We ran rSCAN on Rb2MnF5 (space group P4/mmm) (remark: doubtful: it includes the strain energy of another functional's geometry) and found that its enthalpy of formation is -3.02 eV per atom.

We ran GGA-PBEsol on TaTiMn4B2 (space group Amm2, no. 38) (+1.6% uniaxial strain along [100]) and found that its volume per atom is 10.6 A^3/atom.

When CoIn2Ni9 (space group P4/mmm) is calculated with MACE-MPA-0 (machine-learned potential), the min. optical phonon freq. at Γ (imag. as negative) is 86.59 cm-1.

When PdLi4 (space group Immm, no. 71) is calculated with GGA-PBEsol, the Debye temperature from elastic wave velocities is 279.1 K.